Computed values

the tantalum niobium carbide TaNbC (#156) was studied in SCAN, where its average DOS within approximately ±0.4 eV of the Fermi level equals 0.301 states/eV per atom. Neutral interstitial N in bcc Fe (32-atom cell) was studied in DFT (r2SCAN), where its average DOS within approximately ±0.4 eV of the Fermi level equals 0.681 states/eV per atom and its spin polarisation of the electronic states near the Fermi level equals -50.98 %. LaCu2Ni3 (P6/mmm) was studied in DFT (PBE), where its average DOS within approximately ±0.4 eV of the Fermi level equals 0.644 states/eV per atom. Within DFT (PBEsol), a substitutional Hf impurity at the Zr site in ordered Zr0.5Ti0.5Si (#26) (12.5% Hf) is found to have an average DOS within approximately ±0.4 eV of the Fermi level of 0.369 states/eV per atom.